Calculated properties

[ωB97X-D3(BJ)] gaseous CFClBr2⁺, doublet, rearranged, cation of: dibromochlorofluoromethane: vibrational zero-point energy = 0.280 eV, minimum harmonic frequency ω_min = 178 1/cm, highest normal-mode frequency (harmonic) = 1232 1/cm
[ωB97X-D3(BJ)] gaseous TeH(CF3)⁻, doublet, anion of: hydrido(trifluoromethyl)tellurium: vibrational zero-point energy = 0.478 eV, minimum harmonic frequency ω_min = 88 1/cm, highest normal-mode frequency (harmonic) = 2154 1/cm
[ωB97X-D3(BJ)] gaseous SFBr⁻, doublet, anion of: bromofluorosulfur: vibrational zero-point energy = 0.052 eV
[ωB97X-D3(BJ)] gaseous GaCl2(OSiH3)⁺, doublet, cation of: dichloro(siloxo)gallium: vibrational zero-point energy = 0.838 eV, minimum harmonic frequency ω_min = 72 1/cm, highest normal-mode frequency (harmonic) = 2346 1/cm
[ωB97X-D3(BJ)] gaseous CuCp(N2), name: (cyclopentadienyl)(dinitrogen)copper: vibrational zero-point energy = 2.496 eV
[ωB97X-D3(BJ)] gaseous TaMeCl4⁺, doublet, cation of: tetrachloro(methyl)tantalum: vibrational zero-point energy = 1.089 eV
[ωB97X-D3(BJ)] gaseous IrBr, name: iridium monobromide: vibrational zero-point energy = 0.017 eV, harmonic wave number ν̃_harm = 278 1/cm
[ωB97X-D3(BJ)] gaseous HfCp2(NH2)2, name: diamidobis(cyclopentadienyl)hafnium: vibrational zero-point energy = 6.014 eV
[ωB97X-D3(BJ)] gaseous OsO2Cl2⁺, doublet, cation of: dichlorodioxoosmium: vibrational zero-point energy = 0.263 eV, minimum harmonic frequency ω_min = 138 1/cm, highest normal-mode frequency (harmonic) = 1121 1/cm
[ωB97X-D3(BJ)] gaseous CHFI2⁺, doublet, rearranged, cation of: fluorodiiodomethane: vibrational zero-point energy = 0.538 eV, minimum harmonic frequency ω_min = 148 1/cm, highest normal-mode frequency (harmonic) = 3188 1/cm
[ωB97X-D3(BJ)] gaseous GeCl4⁺, doublet, cation of: germanium tetrachloride: vibrational zero-point energy = 0.156 eV, minimum harmonic frequency ω_min = 106 1/cm, highest normal-mode frequency (harmonic) = 550 1/cm
[ωB97X-D3(BJ)] gaseous RhH(OAc)2, name: bis(acetato)hydridorhodium: vibrational zero-point energy = 3.076 eV
[ωB97X-D3(BJ)] gaseous WF6(NHMe2)⁻, doublet, in loosely held pieces, anion of: (dimethylamine)hexafluorotungsten: vibrational zero-point energy = 2.889 eV
[ωB97X-D3(BJ)] gaseous WBr2⁺, quartet, cation of: tungsten dibromide: vibrational zero-point energy = 0.043 eV
[ωB97X-D3(BJ)] gaseous Al(OMe)2, name: dimethoxoaluminium: vibrational zero-point energy = 2.292 eV
[ωB97X-D3(BJ)] gaseous RhOBr⁺, quartet, cation of: bromooxorhodium (remark: a ground state's spin is unsure): vibrational zero-point energy = 0.089 eV
[ωB97X-D3(BJ)] gaseous GeH3(tBu)⁺, doublet, cation of: (tert-butyl)germane: vibrational zero-point energy = 3.904 eV
[ωB97X-D3(BJ)] gaseous OsOF⁻, singlet, anion of: fluorooxoosmium: vibrational zero-point energy = 0.120 eV
[ωB97X-D3(BJ)] gaseous Cr(acac)3⁺, triplet, cation of: tris(acetylacetonato)chromium (remark: a ground state's spin is unsure): vibrational zero-point energy = 9.300 eV
[ωB97X-D3(BJ)] gaseous Zr(O)H⁻, singlet, anion of: hydridooxozirconium: vibrational zero-point energy = 0.179 eV
[ωB97X-D3(BJ)] gaseous TaCl(NMe2)⁻, triplet, anion of: chloro(dimethylamido)tantalum (remark: a ground state's spin is unsure): vibrational zero-point energy = 2.226 eV
[ωB97X-D3(BJ)] gaseous GaMe2(OPh)⁻, doublet, anion of: dimethyl(phenoxo)gallium: vibrational zero-point energy = 4.480 eV
[ωB97X-D3(BJ)] gaseous CuCl(SMe2)⁺, doublet, cation of: chloro(dimethyl sulfide)copper: vibrational zero-point energy = 2.159 eV
[ωB97X-D3(BJ)] gaseous InH2(NMe2)⁺, doublet, cation of: (dimethylamido)dihydridoindium: vibrational zero-point energy = 2.529 eV